formula; case; method; remark; result
the aqueous equilibrium [Ge(C3H3O4)(OH)3] + C3H4O4 ⇌ [Ge(C3H2O4)2(H2O)2] + H2O; ligand, in any protonation state: malonate; PBE0-D3(BJ)/SMD//B3LYP-D4 with no outer waters; not checked against measurements, and ωB97M-V/SMD's mean absolute error on binding constants is 8.1 log units; log Keq at 25 °C -2.9
[SiO(H2SiO4)(OH)2]²⁻ + H4SiO4 ⇌ [SiO(H2SiO4)(H3SiO4)(OH)]²⁻ + H2O in water; ligand, in any protonation state: silicate; ωB97M-V/SMD//B3LYP-D4 with 12 explicit outer waters; not checked against measurements, and ωB97M-V/SMD's mean absolute error on binding constants is 1.8 log units; "log Keq at 25 °C 4.9; standard Gibbs free energy change for the reaction at 25 °C -27.7 kJ mol⁻¹"
reaction [SbF2(OH)2]⁻ + HF ⇌ [SbF3(OH)]⁻ + H2O in aqueous solution; -; r2SCAN-D4/SMD//B3LYP-D4 with 12 explicit outer waters; not checked against measurements, and ωB97M-V/SMD's mean absolute error on binding constants is 1.8 log units; log Keq at 25 °C 0.6
[Si(OH)4](aq) + C6H6O2(aq) = [Si(C6H5O2)(OH)3](aq) + H2O; ligand, in any protonation state: catecholate; ωB97M-V/C-PCM//B3LYP-D4 with no outer waters; not checked against measurements, and ωB97M-V/SMD's mean absolute error on binding constants is 8.1 log units; log Keq at 25 °C -3.1
aqueous equilibrium [TeO(OH)5]⁻ + C2H2O4 ⇌ [TeO(C2O4)(OH)3]⁻ + 2 H2O; ligand, in any protonation state: oxalate; ωB97M-V/C-PCM//B3LYP-D4 with no outer waters; not checked against measurements, and ωB97M-V/SMD's mean absolute error on binding constants is 8.1 log units; log Keq at 25 °C 7.2
[SiO2(OH)2]²⁻ + C3H6O3 ⇌ [SiO(C3H4O3)(OH)2]²⁻ + H2O in water; ligand, in any protonation state: L-lactate; ωB97M-V/SMD//B3LYP-D4 with 12 explicit outer waters; not checked against measurements, and ωB97M-V/SMD's mean absolute error on binding constants is 1.8 log units; "log Keq at 25 °C 7.0; standard Gibbs free energy change for the reaction at 25 °C -40.2 kJ mol⁻¹"
reaction [MoO2F4]²⁻ + HF ⇌ [MoOF5(OH)]²⁻ in aqueous solution; -; LC-ωPBE-D3(BJ)/SMD//B3LYP-D4 with no outer waters; not checked against measurements, and ωB97M-V/SMD's mean absolute error on binding constants is 8.1 log units; log Keq at 25 °C -13.3
the aqueous equilibrium [Ge(OH)6]²⁻ + C3H4O4 ⇌ [Ge(C3H2O4)(OH)4]²⁻ + 2 H2O; ligand, in any protonation state: malonate; PBE0-D3(BJ)/SMD//B3LYP-D4 with no outer waters; not checked against measurements, and ωB97M-V/SMD's mean absolute error on binding constants is 8.1 log units; log Keq at 25 °C 22.2